DFT results

At the DD-r2SCAN level, Sc on Hf's site next to interstitial H in HfZrO4 (Pc) (net spin 1 μB at charge +1 and 0 μB at charge 0, in a metastable form at charge +1) (remark: such values missed their lab check) shows an effective phonon frequency ħΩ for charge state +1 in the +1/0 configuration coordinate diagram of 33 meV, a reorganization energy in charge state 0, from the optimized geometry of charge state +1 of 1.35 eV, a Huang–Rhys factor in charge state 0, starting from the geometry of charge state +1 of 33, an effective phonon frequency ħΩ for charge state 0 in the +1/0 configuration coordinate diagram of 36 meV and a PL FWHM (0 K, electron capture, initial charge +1) of 0.57 eV.

According to HSE06 hybrid DFT, an aluminum–lithium defect pair (Al_Zn–Li_Zn) in InGaZnO₄ (IGZO) (#10) (with its cations ordered, net spin 1 μB at charge +1 and 0 μB at charge 0) (remark: such values missed their lab check) has an effective phonon frequency ħΩ for charge state +1 in the +1/0 configuration coordinate diagram of 23 meV, a reorganization energy in charge state 0, from the optimized geometry of charge state +1 of 1.45 eV, a Huang–Rhys factor in charge state 0, starting from the geometry of charge state +1 of 43, an effective phonon frequency ħΩ for charge state 0 in the +1/0 configuration coordinate diagram of 31 meV and a PL FWHM (0 K, electron capture, initial charge +1) of 0.47 eV.